First-principles data

| Compound | Symmetry | System | Theory | Remark | Result |
|---|---|---|---|---|---|
| HfZrO4 (hafnium zirconate) | P21, monoclinic | Cu_i, ordered alloy | r2SCAN with HSE06 band edges | a lower state may be missing; the carriers may be the host's own | zero-phonon line (ZPL) for electron capture at q = +2 3.64 eV; relaxation energy for electron capture in charge state +2 1.00 eV; mean phonon energy of the q → q − 1 electron-capture transition with q = +2 64 meV; lower limit of the Huang-Rhys parameter for electron capture at q = +2 15.7; classical barrier for nonradiative electron capture in the +2 charge state 1.74 eV; emission FWHM at room temperature for electron capture in charge state +2 0.65 eV |
| Al7BN8 | Cm, monoclinic | W_Al, alloy with ordered site occupancy, 4b crystallographic site with 4 adjacent nitrogen atoms, 1.90 Å away on average | DD-RSH-CAM | - | zero-phonon line energy E_ZPL for capture of a hole by the defect with charge +1 3.19 eV; reorganization energy for hole capture by the q = +1 defect 1.26 eV; mean phonon energy of the q → q + 1 hole-capture transition with q = +1 72 meV; lower bound on the HR factor for hole capture at charge +1 17.5; classical hole capture barrier (q = +1) 0.74 eV; peak emission energy Eem for hole capture at charge +1 (if radiative) 1.93 eV |
| GaAl7N8 | Cm, monoclinic | Fe_Ga, ordered alloy | r2SCAN with HSE06 band edges | this method missed its lab check on levels | zero-phonon line energy E_ZPL for capture of a hole by the defect with charge -1 3.68 eV; reorganization energy for hole capture by the q = -1 defect 0.61 eV; mean phonon energy of the q → q + 1 hole-capture transition with q = -1 85 meV; lower bound on the HR factor for hole capture at charge -1 7.3; classical hole capture barrier (q = -1) 3.82 eV; FWHM at room temperature of the luminescence from hole capture by a centre of charge -1 0.56 eV |
| B-tantalum(V) oxide | C2/c, monoclinic | Ga_Ta | DFT-HSE06 | a charge may not be stable | zero-phonon line (ZPL) for electron capture at q = -1 3.49 eV; relaxation energy for electron capture in charge state -1 1.82 eV; mean phonon energy of the q → q − 1 electron-capture transition with q = -1 50 meV; lower limit of the Huang-Rhys parameter for electron capture at q = -1 36.5; classical barrier for nonradiative electron capture in the -1 charge state 0.38 eV; luminescence band maximum for radiative capture of an electron by the defect with charge -1 1.66 eV |
| cassiterite (stannic oxide) | - | Li_Sn | r2SCAN with HSE06 band edges | - | zero-phonon line energy E_ZPL for capture of a hole by the defect with charge -2 1.53 eV; reorganization energy for hole capture by the q = -2 defect 0.32 eV; mean phonon energy of the q → q + 1 hole-capture transition with q = -2 52 meV; lower bound on the HR factor for hole capture at charge -2 6.1; classical hole capture barrier (q = -2) 1.14 eV; FWHM at room temperature of the luminescence from hole capture by a centre of charge -2 0.35 eV |
| anosovite-type tritantalum pentanitride | - | W_i | DFT-HSE06 | a lower state may be missing; an unsure finite-size correction; a charge may not be stable; this method missed its lab check on levels | zero-phonon line energy E_ZPL for capture of a hole by the defect with charge +5 1.17 eV; reorganization energy for hole capture by the q = +5 defect 0.68 eV; mean phonon energy of the q → q + 1 hole-capture transition with q = +5 55 meV; lower bound on the HR factor for hole capture at charge +5 12.4; classical hole capture barrier (q = +5) 0.09 eV |
| B4C (tetraboron carbide) | Cm, monoclinic | Mo_i | DD-RSH-CAM | a lower state may be missing; this method missed its lab check on levels | zero-phonon line (ZPL) for electron capture at q = +1 2.48 eV; relaxation energy for electron capture in charge state +1 0.15 eV; mean phonon energy of the q → q − 1 electron-capture transition with q = +1 90 meV; lower limit of the Huang-Rhys parameter for electron capture at q = +1 1.6; classical barrier for nonradiative electron capture in the +1 charge state 9.38 eV; luminescence band maximum for radiative capture of an electron by the defect with charge +1 2.33 eV |
| Si2ON2 | Cmc21 | interstitial Pd | DD-RSH-CAM | a lower state may be missing; this method missed its lab check on levels | zero-phonon line (ZPL) for electron capture at q = +1 4.34 eV; relaxation energy for electron capture in charge state +1 1.11 eV; mean phonon energy of the q → q − 1 electron-capture transition with q = +1 73 meV; classical barrier for nonradiative electron capture in the +1 charge state 2.37 eV; luminescence band maximum for radiative capture of an electron by the defect with charge +1 3.24 eV; emission FWHM at room temperature for electron capture in charge state +1 0.71 eV |
| 3C-carborundum | - | Pt_Si | DD-RSH-CAM | - | zero-phonon line energy E_ZPL for capture of a hole by the defect with charge 0 1.36 eV; reorganization energy for hole capture by the q = 0 defect 0.29 eV; mean phonon energy of the q → q + 1 hole-capture transition with q = 0 82 meV; lower bound on the HR factor for hole capture at charge 0 3.5; classical hole capture barrier (q = 0) 1.01 eV; peak emission energy Eem for hole capture at charge 0 (if radiative) 1.08 eV |
| ScAl7N8 | Cm, monoclinic | Mo_i, ordered alloy | DFT-HSE06 | a lower state may be missing; this method missed its lab check on levels | zero-phonon line energy E_ZPL for capture of a hole by the defect with charge +1 2.74 eV; reorganization energy for hole capture by the q = +1 defect 0.64 eV; mean phonon energy of the q → q + 1 hole-capture transition with q = +1 81 meV; lower bound on the HR factor for hole capture at charge +1 7.9; classical hole capture barrier (q = +1) 1.74 eV; peak emission energy Eem for hole capture at charge +1 (if radiative) 2.10 eV |
| As2Se3 (arsenic(III) selenide) | C2/m, monoclinic | Ru_As, 4i Wyckoff site, 6 Se neighbours, mean distance 2.68 Å | r2SCAN+rVV10 with HSE06 band edges | this method missed its lab check on levels | zero-phonon line energy E_ZPL for capture of a hole by the defect with charge -1 0.65 eV; reorganization energy for hole capture by the q = -1 defect 0.10 eV; FWHM at room temperature of the luminescence from hole capture by a centre of charge -1 0.17 eV |
| 1T-hafnium disulphide | - | W_Hf | r2SCAN+rVV10 with HSE06 band edges | - | zero-phonon line (ZPL) for electron capture at q = +1 1.06 eV; relaxation energy for electron capture in charge state +1 0.41 eV; mean phonon energy of the q → q − 1 electron-capture transition with q = +1 29 meV; lower limit of the Huang-Rhys parameter for electron capture at q = +1 14.1; classical barrier for nonradiative electron capture in the +1 charge state 0.26 eV; emission FWHM at room temperature for electron capture in charge state +1 0.36 eV |
| rhombohedral LaAlO3 | R-3c | As on Al's site | r2SCAN with HSE06 band edges | - | zero-phonon line energy E_ZPL for capture of a hole by the defect with charge 0 3.35 eV; reorganization energy for hole capture by the q = 0 defect 1.27 eV; mean phonon energy of the q → q + 1 hole-capture transition with q = 0 78 meV; lower bound on the HR factor for hole capture at charge 0 16.4; classical hole capture barrier (q = 0) 0.85 eV; FWHM at room temperature of the luminescence from hole capture by a centre of charge 0 0.78 eV |
| Aurivillius-phase SrBi2Ta2O9 | Cmc21 | Ga on Bi's site | r2SCAN with HSE06 band edges | a lower state may be missing | zero-phonon line energy E_ZPL for capture of a hole by the defect with charge -2 3.27 eV; reorganization energy for hole capture by the q = -2 defect 1.72 eV; mean phonon energy of the q → q + 1 hole-capture transition with q = -2 38 meV; lower bound on the HR factor for hole capture at charge -2 45.3; classical hole capture barrier (q = -2) 0.35 eV; FWHM at room temperature of the luminescence from hole capture by a centre of charge -2 0.76 eV |
| m-zirconium oxide | - | P_O, Wyckoff position 4e, coordinated by 3 Zr and 1 O at an average distance of 2.21 Å | r2SCAN with HSE06 band edges | this method missed its lab check on levels | zero-phonon line energy E_ZPL for capture of a hole by the defect with charge -1 3.17 eV; reorganization energy for hole capture by the q = -1 defect 0.91 eV; mean phonon energy of the q → q + 1 hole-capture transition with q = -1 57 meV; lower bound on the HR factor for hole capture at charge -1 15.9; classical hole capture barrier (q = -1) 1.40 eV; FWHM at room temperature of the luminescence from hole capture by a centre of charge -1 0.60 eV |
| CuAu-ordered GaAlAs2 | - | Bi_Ga, ordered alloy | r2SCAN with HSE06 band edges | - | zero-phonon line (ZPL) for electron capture at q = +1 1.03 eV; relaxation energy for electron capture in charge state +1 0.14 eV; mean phonon energy of the q → q − 1 electron-capture transition with q = +1 32 meV; lower limit of the Huang-Rhys parameter for electron capture at q = +1 4.4; classical barrier for nonradiative electron capture in the +1 charge state 1.35 eV; emission FWHM at room temperature for electron capture in charge state +1 0.22 eV |
| AlAs (aluminium arsenide) | - | Ta_Al | r2SCAN with HSE06 band edges | - | zero-phonon line energy E_ZPL for capture of a hole by the defect with charge 0 1.07 eV; reorganization energy for hole capture by the q = 0 defect 0.16 eV; mean phonon energy of the q → q + 1 hole-capture transition with q = 0 37 meV; lower bound on the HR factor for hole capture at charge 0 4.2; classical hole capture barrier (q = 0) 1.31 eV; FWHM at room temperature of the luminescence from hole capture by a centre of charge 0 0.23 eV |
| hexagonal boron nitride | - | O_N | DD-RSH-CAM | a charge may not be stable; this method missed its lab check on levels | zero-phonon line energy E_ZPL for capture of a hole by the defect with charge 0 5.53 eV; reorganization energy for hole capture by the q = 0 defect 1.54 eV; mean phonon energy of the q → q + 1 hole-capture transition with q = 0 104 meV; lower bound on the HR factor for hole capture at charge 0 14.8; classical hole capture barrier (q = 0) 2.59 eV; peak emission energy Eem for hole capture at charge 0 (if radiative) 3.99 eV |
| HfO2 (hafnium dioxide) | P42/nmc, tetragonal | Al_Hf | r2SCAN with HSE06 band edges | this method missed its lab check on levels | zero-phonon line (ZPL) for electron capture at q = 0 5.42 eV; relaxation energy for electron capture in charge state 0 1.90 eV; mean phonon energy of the q → q − 1 electron-capture transition with q = 0 49 meV; lower limit of the Huang-Rhys parameter for electron capture at q = 0 38.3; classical barrier for nonradiative electron capture in the 0 charge state 1.64 eV; emission FWHM at room temperature for electron capture in charge state 0 0.84 eV |
| rhombohedral YOF | R-3m | Ta on Y's site | DD-RSH-CAM | - | zero-phonon line energy E_ZPL for capture of a hole by the defect with charge +1 5.78 eV; reorganization energy for hole capture by the q = +1 defect 1.61 eV; mean phonon energy of the q → q + 1 hole-capture transition with q = +1 71 meV; lower bound on the HR factor for hole capture at charge +1 22.7; classical hole capture barrier (q = +1) 2.70 eV; peak emission energy Eem for hole capture at charge +1 (if radiative) 4.17 eV |
| Pb2ZrTiO6 (lead zirconate titanate 50/50) | R3m, rhombohedral | Al_i | DFT-HSE06 | a lower state may be missing; a charge may not be stable; this method missed its lab check on levels | zero-phonon line energy E_ZPL for capture of a hole by the defect with charge +2 3.27 eV; reorganization energy for hole capture by the q = +2 defect 0.95 eV; mean phonon energy of the q → q + 1 hole-capture transition with q = +2 81 meV; lower bound on the HR factor for hole capture at charge +2 11.7; classical hole capture barrier (q = +2) 1.42 eV; peak emission energy Eem for hole capture at charge +2 (if radiative) 2.32 eV |
| ZrSiO4 | I41/amd | Y on Zr's site | DD-RSH-CAM | a lower state may be missing; a charge may not be stable; this method missed its lab check on levels | zero-phonon line (ZPL) for electron capture at q = 0 6.55 eV; relaxation energy for electron capture in charge state 0 1.44 eV; mean phonon energy of the q → q − 1 electron-capture transition with q = 0 78 meV; lower limit of the Huang-Rhys parameter for electron capture at q = 0 18.6; classical barrier for nonradiative electron capture in the 0 charge state 4.51 eV; luminescence band maximum for radiative capture of an electron by the defect with charge 0 5.10 eV |
| YAl3N4 | Cm, monoclinic | Ni_i, ordered alloy | DD-RSH-CAM | a lower state may be missing; this method missed its lab check on levels | zero-phonon line energy E_ZPL for capture of a hole by the defect with charge +1 2.45 eV; reorganization energy for hole capture by the q = +1 defect 1.06 eV; mean phonon energy of the q → q + 1 hole-capture transition with q = +1 57 meV; lower bound on the HR factor for hole capture at charge +1 18.7; classical hole capture barrier (q = +1) 0.45 eV; peak emission energy Eem for hole capture at charge +1 (if radiative) 1.39 eV |
| macedonite (lead titanium oxide) | - | As_Pb | r2SCAN with HSE06 band edges | this method missed its lab check on levels | zero-phonon line energy E_ZPL for capture of a hole by the defect with charge 0 2.86 eV; reorganization energy for hole capture by the q = 0 defect 0.64 eV; mean phonon energy of the q → q + 1 hole-capture transition with q = 0 74 meV; lower bound on the HR factor for hole capture at charge 0 8.7; classical hole capture barrier (q = 0) 1.94 eV; FWHM at room temperature of the luminescence from hole capture by a centre of charge 0 0.54 eV |
| 3R-molybdenum(IV) sulfide | R3m, rhombohedral | Ge_Mo | DFT-HSE06 | - | zero-phonon line (ZPL) for electron capture at q = -1 0.70 eV; relaxation energy for electron capture in charge state -1 0.05 eV; luminescence band maximum for radiative capture of an electron by the defect with charge -1 0.65 eV; emission FWHM at room temperature for electron capture in charge state -1 0.12 eV |
| MgO (magnesia) | - | K_Mg | DD-RSH-CAM | this method missed its lab check on levels | zero-phonon line (ZPL) for electron capture at q = 0 6.50 eV; relaxation energy for electron capture in charge state 0 1.46 eV; mean phonon energy of the q → q − 1 electron-capture transition with q = 0 68 meV; lower limit of the Huang-Rhys parameter for electron capture at q = 0 21.6; classical barrier for nonradiative electron capture in the 0 charge state 4.35 eV; luminescence band maximum for radiative capture of an electron by the defect with charge 0 5.04 eV |
| ZnTe (zinc telluride) | - | Sn_Zn | DFT-HSE06 | - | zero-phonon line (ZPL) for electron capture at q = +1 1.30 eV; relaxation energy for electron capture in charge state +1 0.51 eV; luminescence band maximum for radiative capture of an electron by the defect with charge +1 0.78 eV; emission FWHM at room temperature for electron capture in charge state +1 0.39 eV |
| InAl7N8 | Cm, monoclinic | W_In, ordered alloy | r2SCAN with HSE06 band edges | - | zero-phonon line energy E_ZPL for capture of a hole by the defect with charge +1 2.36 eV; reorganization energy for hole capture by the q = +1 defect 0.75 eV; mean phonon energy of the q → q + 1 hole-capture transition with q = +1 88 meV; lower bound on the HR factor for hole capture at charge +1 8.5; classical hole capture barrier (q = +1) 0.87 eV; FWHM at room temperature of the luminescence from hole capture by a centre of charge +1 0.62 eV |
| tungstenite (tungsten disulphide) | P63/mmc, hexagonal | F_S | DFT-HSE06 | this method missed its lab check on levels | zero-phonon line (ZPL) for electron capture at q = +1 0.98 eV; relaxation energy for electron capture in charge state +1 0.51 eV; mean phonon energy of the q → q − 1 electron-capture transition with q = +1 25 meV; lower limit of the Huang-Rhys parameter for electron capture at q = +1 20.1; classical barrier for nonradiative electron capture in the +1 charge state 0.11 eV; luminescence band maximum for radiative capture of an electron by the defect with charge +1 0.47 eV |
| LiNbO3-type lithium metatantalate | - | Zn_Li | DD-RSH-CAM | this method missed its lab check on levels | zero-phonon line energy E_ZPL for capture of a hole by the defect with charge 0 6.17 eV; reorganization energy for hole capture by the q = 0 defect 0.77 eV; mean phonon energy of the q → q + 1 hole-capture transition with q = 0 96 meV; lower bound on the HR factor for hole capture at charge 0 8.0; classical hole capture barrier (q = 0) 9.42 eV; peak emission energy Eem for hole capture at charge 0 (if radiative) 5.39 eV |
| AlN (aluminium nitride) | - | Si_N | DFT-HSE06 | not checked against measurements | zero-phonon line (ZPL) for electron capture at q = 0 2.70 eV; relaxation energy for electron capture in charge state 0 0.70 eV; mean phonon energy of the q → q − 1 electron-capture transition with q = 0 79 meV; lower limit of the Huang-Rhys parameter for electron capture at q = 0 8.9; classical barrier for nonradiative electron capture in the 0 charge state 1.43 eV; luminescence band maximum for radiative capture of an electron by the defect with charge 0 2.00 eV |
| cubic calcium difluoride | - | As_i | r2SCAN with HSE06 band edges | a lower state may be missing | zero-phonon line energy E_ZPL for capture of a hole by the defect with charge +1 4.72 eV; reorganization energy for hole capture by the q = +1 defect 2.66 eV; mean phonon energy of the q → q + 1 hole-capture transition with q = +1 36 meV; lower bound on the HR factor for hole capture at charge +1 74.7; classical hole capture barrier (q = +1) 0.40 eV; FWHM at room temperature of the luminescence from hole capture by a centre of charge +1 0.94 eV |